First-principles data

| crystal | symmetry | method | result |
|---|---|---|---|
| orthorhombic Ni$_{6}$Pt$_{5}$Ge | Immm | r2SCAN meta-GGA | ΔH$_{f}$ -0.15 eV per atom |
| triclinic C$_{4}$H$_{8}$N$_{10}$O$_{6}$ | P$\bar{1}$ | r²SCAN+rVV10 | hull distance 534 meV/atom; cohesive energy (E$_{coh}$) 4.22 eV per atom; density 1.83 g/cm3 |
| monoclinic MgNiIn | P2$_{1}$/m | r2SCAN meta-GGA | perceptual lightness L* 74; a* value 4; CIELAB yellow-blue coordinate b* -1; chroma (C*$_{ab}$) 4 |
| tetragonal ScRu$_{5}$Ga$_{4}$ | P4/mmm | r2SCAN meta-GGA | imaginary part of the interband dielectric function at 3 eV 14; imaginary part of the interband dielectric function at 5 eV 8.4 |
| orthorhombic Li$_{2}$Co(PO$_{4}$)F | Pnma | r²SCAN+U | energy separation to the next valence band of the same spin 0.00 eV |
| monoclinic MnTi$_{2}$Se$_{4}$ | C2/m | r2SCAN meta-GGA | Ti–Se nearest-neighbor distance 2.55 Å; Mn–Se nearest-neighbor distance 2.63 Å |
| monoclinic Zr$_{5}$Se$_{8}$ | Cm | r²SCAN+rVV10 | Zr 4d PDOS at E$_{F}$ (states/eV/Zr atom) 0.89; Se 4p PDOS at E$_{F}$ (states/eV/Se atom) 0.13 |
| Ge₂Pt₂Tb | P4/nmm | r2SCAN meta-GGA | Re ε$_{r}$ at 633 nm wavelength -4.2; dielectric loss factor ε″ at 633 nm wavelength 14 |
| orthorhombic Rb$_{5}$GeP$_{3}$ | Pnma | r²SCAN+rVV10 | electron effective mass along the b axis 0.94 m_e; effective mass of electrons along the crystallographic a axis 0.95 m_e; conduction-band effective mass along c 2.1 m_e |
| Cs4InSbBr12 | P4/mmm | r2SCAN meta-GGA | E$_{g}$ (r2SCAN, no SOC) 0.35 eV |
| orthorhombic NbGaGe | Cmcm | r2SCAN meta-GGA | occupation n_4s per Ge atom 1.3; occupied Ge 4s band center relative to the Fermi level -9.49 eV; occupation n_4p per Ge atom 2.6; occupied Ge 4p band center relative to the Fermi level -4.25 eV |
| hexagonal Sc$_{4}$AlGeN$_{2}$ | P$\bar{6}$m2 | r2SCAN meta-GGA | principal EFG component V$_{zz}$ at the Al site -5.46 ×10²¹ V/m²; EFG asymmetry (Al) 0.00; magnitude of the Al quadrupole coupling constant 19.4 MHz; highest ν$_{NQR}$(Al) 5.81 MHz; principal EFG component V$_{zz}$ at the Ge site -23.9 ×10²¹ V/m²; EFG asymmetry (Ge) 0.00 |